First-principles data

Pt4S6SeTe (P3m1), neutral Pt vacancy (site 2 of 4), 36-atom cell by BEEF-vdW → density of states within about 0.4 eV of the Fermi energy 0.325 states/eV per atom
CaZnIn5 (P4/mmm) by optPBE-vdW → density of states within about 0.4 eV of the Fermi energy 0.431 states/eV per atom
BPt<sub>2</sub> (P6<sub>3</sub>/mmc), substitutional hafnium on the platinum site, 1 in 16 by HSE06 → density of states within about 0.4 eV of the Fermi energy 0.285 states/eV per atom
NbPd9Ag2 (P4/mmm), Li substituting for Ag, 1 in 4 by HSEsol → density of states within about 0.4 eV of the Fermi energy 0.515 states/eV per atom
Bi<sub>2</sub>O<sub>6</sub>SbY<sub>6</sub> (Fmmm) by optB88-vdW → density of states within about 0.4 eV of the Fermi energy 0.144 states/eV per atom
BiMg<sub>5</sub>Rh<sub>6</sub> (C2/m), neutral magnesium on the rhodium site (8-fold site), 36-atom cell by vdW-DF-C09 → density of states within about 0.4 eV of the Fermi energy 0.302 states/eV per atom
AgAu<sub>2</sub>Mn (I-4m2) by PBEsol → density of states within about 0.4 eV of the Fermi energy 0.405 states/eV per atom, near-E<sub>F</sub> spin polarization -30.55 %, largest single-site spin moment (m<sub>max</sub>) 4.067 μ_B
β-AuTi<sub>3</sub> (Pm-3n), substitutional nickel on the gold site, 25% Ni by HSE06 → density of states within about 0.4 eV of the Fermi energy 0.713 states/eV per atom
Al<sub>2</sub>Mo<sub>5</sub>Ti (P-4m2), neutral titanium on the aluminum site, 32-atom cell by PBEsol → density of states within about 0.4 eV of the Fermi energy 0.628 states/eV per atom
B<sub>4</sub>Co<sub>2</sub>FeNi (Pm) by BEEF-vdW → density of states within about 0.4 eV of the Fermi energy 0.396 states/eV per atom
C<sub>7</sub>Mo<sub>3</sub>W<sub>4</sub> (P-6m2) by LDA → density of states within about 0.4 eV of the Fermi energy 0.200 states/eV per atom
Sc6Se2S3 (C2/m), P substituting for S (site 2 of 2), 1 in 9 by HISS → density of states within about 0.4 eV of the Fermi energy 0.372 states/eV per atom